compound & system & method & remark & energy of the heaped or upright form less the flat-lying form [eV] \\
\hline
supported Ni_4 cluster on bare ZrN(100) & unreacted with the surface & RPBE & the same calculation in r2SCAN+rVV10 missed its lab check; the flat form isn't level & 0.00 \\
Pt_5/TiN(111)-Ti (clean surface, Ti-terminated) & unreacted with the surface & RPBE & the same calculation in r2SCAN+rVV10 missed its lab check; a larger cell may hold a lower, longer shape; the slab's magnetism may be an artefact & 2.86 \\
Ru_2 on Si(111):CH3, one CH3 per outermost Si atom & unreacted with the surface & HSE06+D3(BJ)//r²SCAN+rVV10 & the same calculation in r2SCAN+rVV10 missed its lab check; may include a change of the surface itself; a much lower form may have been missed; rests on an intact structure that is metastable against reacting with the surface; the flat form isn't level & -0.08 \\
Ta5/Cu(100) & unreacted with the surface & GGA-PBEsol & the same calculation in r2SCAN+rVV10 missed its lab check & -0.35 \\
a 4-atom Ti cluster on monolayer h-BN & unreacted with the surface & GGA-PBEsol & the same calculation in r2SCAN+rVV10 missed its lab check & 0.29 \\
W_2/θ-TaN(0001):NH (1 ML, on the next N sites) & unreacted with the surface & RPBE & the same calculation in r2SCAN+rVV10 missed its lab check; rests on an intact structure that is metastable against reacting with the surface; an idealized termination & -0.07 \\
Ru cluster of 3 atoms on the hydroxylated α-Al2O3(0001) surface, with 15.3 bridging OH per nm² & unreacted with the surface & r²SCAN+rVV10 & this method missed its lab check & -1.06 \\
Sb_4/ML-WS2 (ML = monolayer) & unreacted with the surface & GGA-PBEsol & the same calculation in r2SCAN+rVV10 missed its lab check; the flat form isn't level & -1.93 \\
a 6-atom Pt cluster on Mo(110) & unreacted with the surface & GGA-PBEsol & the same calculation in r2SCAN+rVV10 missed its lab check & 2.37 \\
Sn4/W(110) & unreacted with the surface & GGA-PBEsol & the same calculation in r2SCAN+rVV10 missed its lab check & 1.56 \\
Rh cluster with 6 atoms on Rh(111) & unreacted with the surface & r²SCAN+rVV10 & this method missed its lab check; the program warned about an electronic state; the slab's magnetism may be an artefact; its magnetic state differs between methods & 1.04 \\
a 2-atom W cluster on bare α-MoO3(010) & unreacted with the surface & HSE06+D3(BJ)//r²SCAN+rVV10 & the same calculation in r2SCAN+rVV10 missed its lab check; a much lower form may have been missed; the program warned about an electronic state & 4.18 \\
a 4-atom Ag cluster on bare wurtzite ZnO(10-10) & unreacted with the surface & GGA-PBEsol & the same calculation in r2SCAN+rVV10 missed its lab check & 0.50 \\
Ru_6/ML-MoS2 (ML = monolayer) & unreacted with the surface & r²SCAN+rVV10 & this method missed its lab check; its magnetic state differs between methods; the flat form isn't level & -1.88 \\
W_6 on clean β-Mo2N(001) & unreacted with the surface & GGA-PBEsol & the same calculation in r2SCAN+rVV10 missed its lab check; rests on an intact structure that is metastable against reacting with the surface & -0.12 \\
Cu_5 on clean monoclinic HfO2(-111) & unreacted with the surface & GGA-PBEsol & the same calculation in r2SCAN+rVV10 missed its lab check & 0.56 \\
Pt_5 on clean β-Si3N4(0001) & unreacted with the surface & GGA-PBEsol & the same calculation in r2SCAN+rVV10 missed its lab check; the surface is metastable, as it has a lower form & 0.87 \\
supported Ir_2 cluster on bare RuAl(110) & unreacted with the surface & RPBE & the same calculation in r2SCAN+rVV10 missed its lab check & 2.79 \\
a 3-atom Rh cluster on monolayer MoSe2 & unreacted with the surface & GGA-PBEsol & the same calculation in r2SCAN+rVV10 missed its lab check; rests on an intact structure that is metastable against reacting with the surface & 0.47 \\
4-atom In cluster on clean W2N(001) in the tetragonal β-Mo2N structure type & unreacted with the surface & r²SCAN+rVV10 & this method missed its lab check; the program warned about an electronic state; the slab's magnetism may be an artefact; the surface is metastable, as it has a lower form & 0.90 \\
cluster of 2 Co atoms on a single layer of 1T-PtSe2 & unreacted with the surface & r²SCAN+rVV10 & this method missed its lab check; rests on an intact structure that is metastable against reacting with the surface & 0.59 \\
cluster of 2 Au atoms on a single layer of 1T-HfS2 & unreacted with the surface & GGA-PBEsol & the same calculation in r2SCAN+rVV10 missed its lab check & 0.02 \\
Rh_4/(2×2)-O/Ru(0001) (θ_O = 0.25 ML, O at hcp sites) & unreacted with the surface & GGA-PBEsol & the same calculation in r2SCAN+rVV10 missed its lab check; a larger cell may hold a lower, longer shape; rests on an intact structure that is metastable against reacting with the surface & 0.67 \\
a 6-atom Ti cluster on bare TiC(100) & unreacted with the surface & RPBE & the same calculation in r2SCAN+rVV10 missed its lab check; a larger cell may hold a lower, longer shape; rests on an intact structure that is metastable against reacting with the surface & 0.37 \\
Bi_3/ML-WSe2 (ML = monolayer) & unreacted with the surface & r²SCAN+rVV10 & this method missed its lab check & 0.22 \\
a 4-atom Rh cluster on bare rutile TiO2(110) & unreacted with the surface & GGA-PBEsol & the same calculation in r2SCAN+rVV10 missed its lab check; depends on the slab's thickness & -0.16 \\
a 6-atom Au cluster on Ta(110) & unreacted with the surface & GGA-PBEsol & the same calculation in r2SCAN+rVV10 missed its lab check & 1.61 \\
Ru2 cluster on a (101)-oriented α-cristobalite SiO2 substrate with an areal density of 4.9 Si-CH3/nm² & unreacted with the surface & HSE06+D3(BJ)//r²SCAN+rVV10 & the same calculation in r2SCAN+rVV10 missed its lab check; may include a change of the surface itself; rests on an intact structure that is metastable against reacting with the surface; its magnetic state differs between methods; the flat form isn't level & -0.15 \\
Ni_6 cluster on graphene & unreacted with the surface & GGA-PBEsol & the same calculation in r2SCAN+rVV10 missed its lab check & -1.11 \\
Cu_3/ML-MoTe2 (ML = monolayer) & unreacted with the surface & GGA-PBEsol & the same calculation in r2SCAN+rVV10 missed its lab check & -0.40 \\
Ag4/Al(111) & unreacted with the surface & GGA-PBEsol & the same calculation in r2SCAN+rVV10 missed its lab check & 0.65 \\
a 6-atom Ag cluster on bare TaC(100) & unreacted with the surface & GGA-PBEsol & the same calculation in r2SCAN+rVV10 missed its lab check & -0.10 \\